- B1 plutonium monotelluride, (110)-oriented surface, 4.3 Å film: mBEEF work function 3.6 eV
- Ag$_2$NiGaF$_8$ [Cmmm, orthorhombic]: DFT (LDA) DOS within ~0.4 eV of E$_F$ 0.557 states/eV per atom, near-E$_F$ spin polarization -12.74 %, largest single-site spin moment (m$_{max}$) 1.361 μ_B
- Cd$_5$BeS$_3$Te$_3$ [Cm, monoclinic]: WC E$_f$ -0.5 eV/atom
- Li$_2$HgSiSe$_4$ [I$\bar{4}$2m, tetragonal]: r²SCAN+rVV10 (remark: doubtful: it includes the strain energy of another functional's geometry) E$_f$ -0.8 eV/atom
- CsKSb$_3$ [Fmmm, orthorhombic], neutral K vacancy defect (VK), 30-atom cell: rVV10 (remark: doubtful) net magnetic moment of the simulation cell (spin only) 0.004 μ_B, largest single-site spin moment (m$_{max}$) 0.000 μ_B
- LaRh$_6$Sn$_4$ [P$\bar{6}$m2, hexagonal], Pt-on-Rh substitution (PtRh) (12-fold site), 1 in 18: DFT (r2SCAN) unit cell dimension a 7.598 Å, unit cell dimension c 4.080 Å, doped-site bond distance d$_{avg}$, averaged over the 12 nearest neighbours 2.982 Å, change in average atomic volume 0.302 %
- HfRhPtIn [I$\bar{4}$m2, tetragonal]: MACE-MPA-0 (machine-learned potential) E$_f$ -0.8 eV/atom
- Ag$_3$Cu$_2$ [P4/nmm, tetragonal]: DFT (r2SCAN) V/N 15 Å^3/atom
- CrGaSe$_3$ [Cmc2$_1$, orthorhombic]: rVV10 theoretical band gap 0.5 eV
- Ti2NiB2 [P4/mbm], Pd substituting for Ni, 1 in 8: hybrid DFT (HSE06) (remark: doubtful: it includes the strain energy of another functional's geometry) ΔE$_{sub}$ 0.1 eV
- Cs4ZnAs2 [R-3m], (11-20) surface, 6.2 Å film: PET-OMat-S (machine-learned potential) γ$_{surf}$ 0.1 J/m²
- LaPdZn2Si [Imm2], (010) surface, 8.6 Å film: hybrid DFT (HSE06) theoretical band gap 0.0 eV
- chalcopyrite copper gallium sulfide [I$\bar{4}$2d, tetragonal]: hybrid DFT (HSE06) theoretical largest energy gap near the Fermi level 2.147 eV, theoretical energy gap between occupied and unoccupied states 2.147 eV [lab value: band gap 2.44 eV (chalcopyrite)]
- NiAu$_6$Cu$_5$ [Immm, orthorhombic]: DFT (r2SCAN) V/N 14 Å^3/atom
- Ti$_3$Al$_7$ [C2/m, monoclinic], (110)-oriented surface, 7.5 Å film: DFT (r2SCAN) mean NN distance 2.680 Å, slab thickness between the outermost nuclei 6.622 Å, shortest interatomic distance 2.598 Å
- inverse Heusler Mn$_2$CoGa, Zn-on-Mn substitution (ZnMn) (next to 4 Co and 4 Mn), 1 in 16: DFT-PBEsol (remark: doubtful) ΔE$_{sub}$ 0.6 eV
- Ti$_3$Ni$_2$ [P4/mmm, tetragonal], (110)-oriented surface, 8.4 Å film: AM05 (remark: doubtful: it includes the strain energy of another functional's geometry) γ$_{surf}$ 2.0 J/m²
- Rh$_3$Sn [Pm$\bar{3}$m, cubic], Zn-on-Sn substitution (ZnSn), 1 in 8: PET-OMat-S (machine-learned potential) ΔE$_{sub}$ 0.8 eV
- MoPt$_4$ [I4/mmm, tetragonal]: vdW-DF-cx E$_f$ -0.2 eV/atom
- Ba$_2$SrMnSO$_5$ [I4mm, tetragonal]: DFT-PBEsol (remark: doubtful: the cell and its end members may not have kept one structure) energy relative to the composition-weighted average of Ba$_2$SrMnO$_6$ and Ba$_2$SrMnS$_6$ in their Fm$\bar{3}$m forms 11.96 meV per atom
- Zr$_3$SSe$_4$Te [P3m1, trigonal], neutral Te on the Se site (TeSe) (site 3 of 4), 36-atom cell, from the pure elements: PET-MAD-S 1.6 (machine-learned potential) (remark: doubtful: it includes the strain energy of another functional's geometry) formation energy 0.8 eV
- ScRh$_4$Ga$_3$ [Pmmm, orthorhombic], neutral C interstitial (C$_\text{i}$), 32-atom cell: r²SCAN-L DOS within ~0.4 eV of E$_F$ 0.338 states/eV per atom
- Hg$_2$Mo$_2$NiIr$_3$ [I4mm, tetragonal]: DFT (r2SCAN) E$_f$ 0.0 eV/atom
- CaTl$_2$Br$_4$ [C2/m, monoclinic], (100)-oriented surface, 12.2 Å film: GAM (remark: doubtful: it includes the strain energy of another functional's geometry) γ$_{surf}$ 0.1 J/m²
- Zr3RhPd2Al3 [P-62m], (10-10) surface, 6.2 Å film: hybrid DFT (HSE06) theoretical band gap 0.0 eV
- Nb4MoCN4 [P3m1], neutral Nb vacancy (site 1 of 4), 40-atom cell: MS-PBEl DOS within ~0.4 eV of E$_F$ 0.187 states/eV per atom
- AgMnSe2 [P-3m1], (11-20) surface, 3.8 Å film: hybrid DFT (HSE06) net magnetic moment μ 1.0 Bohr magnetons per atom
- LaPtNi$_2$ [C2/m, monoclinic], neutral Ni vacancy defect (VNi), 36-atom cell: DFT-PBEsol (remark: doubtful: it relaxed to a cell whose proportions differ from the given one's by over 8%) DOS within ~0.4 eV of E$_F$ 0.838 states/eV per atom
- ordered Hf$_{0.5}$Zr$_{0.5}$SnS$_4$ [I$\bar{4}$m2, tetragonal], (100)-oriented surface, 8.3 Å film: DFT (r2SCAN) γ$_{surf}$ 0.3 J/m²
- PtGaSi [F$\bar{4}$3m, cubic], Pb-on-Si substitution (PbSi), 1 in 8: DFT (LDA) (remark: doubtful: it includes the strain energy of another functional's geometry) ΔE$_{sub}$ 1.2 eV
- In2Ga4P5Sb [Cm], Sn substituting for Ga (site 4 of 4), 1 in 12: WC (remark: doubtful: it includes the strain energy of another functional's geometry) ΔE$_{sub}$ 1.4 eV
- ordered Ga$_{0.875}$Al$_{0.125}$As$_{0.25}$Sb$_{0.75}$ [Pm, monoclinic], neutral Ga vacancy defect (VGa) (site 7 of 7), 32-atom cell: DFT-PBEsol theoretical energy gap between occupied and unoccupied states 0.000 eV